unmodified copper (100), ordered monolayer of the thiol C6H6S (R-SH → RS* + ½ H2, R = phenyl), 3.94 molecules per nm², 2 per cell
functional: r2SCAN+rVV10 on rev-vdW-DF2 geometries
remark: not checked against measurements; without the metal adatoms that real thiolates bind
average reaction energy per adsorbate (uncoated surface and gas as reference, negative = favourable): -2.07 eV

unmodified ruthenium (0001), ordered monolayer of the phosphonic acid C12H27O3P (R-PO(OH)2 → RPO3* + H2, R = dodecyl), 4.54 molecules per nm², 2 per cell
functional: rev-vdW-DF2
remark: not checked against measurements
average reaction energy per adsorbate (uncoated surface and gas as reference, negative = favourable): -2.89 eV
area-normalized reaction energy with respect to the uncoated substrate and the vapor (negative values favorable): -13.1 eV/nm²
φ (uncoated substrate): 5.34 eV